Computed values

r2SCAN predicts that the Σ3 (111)[1-10] symmetric tilt grain boundary in CsCl-type NiAl has a shortest Al-Al distance of 2.83 Å, a shortest Al-Ni distance of 2.34 Å and a shortest Ni-Ni distance of 2.36 Å.